Simulation summary

rhombohedral TiPTe3 (No. 148) | DFT (LDA) | DOS within ~0.2 eV of E_F 0.945 states/eV per atom | largest atomic spin magnetic moment 0.018 μ_B | spin polarization around the Fermi energy 15.58 %
K4Ni8Ga (C2/m) | DFT-PBE | volume 19 Å^3/atom
awaruite (FeNi3), uniaxially strained by +1.5% along [001] | DFT-r2SCAN | electronic density of states at the Fermi level N(E_F) 0.622 states/eV per atom | mean carrier speed at the Fermi energy 3.858 10⁵ m/s | spin polarization around the Fermi energy -58.49 % | largest atomic spin magnetic moment 3.188 μ_B | elastic strain energy 1.232 meV per atom | uniaxial normal stress (compression negative) 2.651 GPa; vs measured: unstrained Fe0.25Ni0.75 (Pm-3m): ordered moment 3.1 μB (single crystal, for Fe, 300 K, atomically ordered, neutron scattering)
orthorhombic V12AlSn3 intermetallic (No. 47) | DFT-r2SCAN | longest Al–neighbour distance in the first coordination sphere 2.718 angstrom
Cr3Co3Ir2 (P-6m2) | SevenNet-l3i5 (machine-learned potential) (remark: without LO-TO splitting) | highest Γ-point phonon frequency 274 1/cm
Pt2Pd2GeSi3 (Pm), -1.5% biaxial strain in the (001) plane | DFT (LDA) | volume 15 Å^3/atom
In2ScAlO6 (P-6m2) | DFT-r2SCAN | volume 12 Å^3/atom
Ag2Nb3S6Te (Amm2) | PET-OMAD-S (machine-learned potential) | volume 19 Å^3/atom
trigonal WRe3Se3Te5 (No. 156) | vdW-DF-C09 | total magnetic moment per atom 0.0 μB per atom
orthorhombic Y2Fe5Ni5 intermetallic (No. 38), under biaxial strain of +3% in the (001) plane, other dimensions fixed | DFT-PBE | mean nearest-neighbour (NN) spacing 2.556 angstrom | minimum first-shell distance around Y 2.824 angstrom | longest Y–neighbour distance in the first coordination sphere 3.292 angstrom
hexagonal lithium strontium hafnium germanide Li2SrHfGe2 (No. 189), uniaxially strained by -3.6% along [11-20] | PET-MAD-S 1.6+D3(BJ) (machine-learned potential) | elastic strain energy 7.278 meV per atom | uniaxial normal stress (compression negative) -3.280 GPa
chromium aluminum carbide MAX phase (No. 194) | DFT-r2SCAN | crystal density 5.427 g/cm³ | mean nearest-neighbour (NN) spacing 2.128 angstrom | unit cell dimension a 2.829 angstrom | c-axis lattice parameter 12.62 angstrom | avg. NN distance at the Cr site (3 neighbors) 1.955 angstrom; vs measured: density 5.24 g/cm³ (theoretical density from lattice parameters), a = 2.86, c = 12.82 Å (H phase)
orthorhombic Fe2Co3Ni3 intermetallic (No. 26) | DFT (LDA) (remark: doubtful: it includes the strain energy of another functional's geometry) | formation energy from the elements 0.0 eV/atom
ordered Hf0.5Ti0.5O3, 2D sheet | DFT-PBE (remark: doubtful) | EA 6.0 eV
orthorhombic vanadium hafnium tantalum oxide VHf2TaO8 (No. 35) | SevenNet-0 (machine-learned potential) | lowest q = 0 optical phonon frequency ν_opt (minus sign if imaginary) 71.99 1/cm
tetragonal lutetium yttrium aluminum oxide LuYAl2O6 (No. 123) | SevenNet-l3i5 (machine-learned potential) | volume 10 Å^3/atom
cubic GdRu3 intermetallic (No. 221) | PBEsol+U | DOS within ~0.2 eV of E_F 1.365 states/eV per atom | mean carrier speed at the Fermi energy 3.909 10⁵ m/s | spin polarization around the Fermi energy 20.26 % | largest atomic spin magnetic moment 7.003 μ_B
trigonal ordered MgSe0.25Te0.75 (No. 156), +1% (0001) biaxial strain | GW (G0W0 from PBE) | calculated lowest direct bandgap 3.163 eV
orthorhombic SnSi2O6 (No. 21), at 4 gigapascals | DFT-PBE | m_e* 0.63 m_0
cubic barium magnesium iridium oxide Ba2MgIrO6 (No. 225), at 5 gigapascals | DFT-PBE (remark: not the ground state) | DOS within ~0.2 eV of E_F 0.373 states/eV per atom | spin polarization around the Fermi energy 22.15 % | largest atomic spin magnetic moment 1.252 μ_B
In2GaAl3N6 (Cm) | PBE+D4 | m_e* 0.19 m_0
orthorhombic vanadium niobium molybdenum oxide V2NbMoO8 (No. 65) | DFT-PBE | calculated bandgap 0.0 eV
Cu2InScO4 (P-3m1) | DFT-HSE06 | calculated lowest direct bandgap 2.880 eV
rhombohedral lead zinc selenide Pb3ZnSe4 (No. 166) | PET-MAD-S 1.6 (machine-learned potential) | formation energy from the elements -0.6 eV/atom
orthorhombic AlB2N3 (No. 36), -0.8% (010) biaxial strain | DFT-r2SCAN | longest B–neighbour distance in the first coordination sphere 1.631 angstrom | out-of-plane strain normal to (010) 0.384 %
HfSeTe, 2D sheet, isotropic in-plane strain of +1.2% | RPBE | ionisation energy 4.8 eV
chalcopyrite magnesium silicon phosphide (No. 122), uniaxially strained by -0.8% along [001] | DFT-PBEsol | lowest q = 0 optical phonon frequency ν_opt (minus sign if imaginary) 114.7 1/cm
orthorhombic Ni3Cu3Sn2 intermetallic (No. 38) | DFT-PBE | unit cell dimension a 4.314 angstrom | lattice parameter b 5.448 angstrom | c-axis lattice parameter 9.346 angstrom | crystal density 9.133 g/cm³ | mean nearest-neighbour (NN) spacing 2.582 angstrom | minimum first-shell distance around Sn 2.649 angstrom
C40 CrSi2 (P6222), +3% uniaxial strain along [0001] | vdW-DF-cx | calculated lowest direct bandgap 0.601 eV; vs measured: unstrained CrSi2 (P6222): smallest direct gap 0.67 eV (optical absorption)
21R-SiC (R3m), +3% uniaxial strain along [1-100] | DFT-PBEsol | mean lateral strain ε_lat -0.423 %
tetragonal MnCoPd3Ni3 intermetallic (No. 115) | PET-OMat-S (machine-learned potential) | volume 13 Å^3/atom
hexagonal SbVSe4 (No. 187), antiferromagnetic order between adjacent (10-10) planes | PBE+D3(BJ) | crystal density 6.136 g/cm³ | mean nearest-neighbour (NN) spacing 2.646 angstrom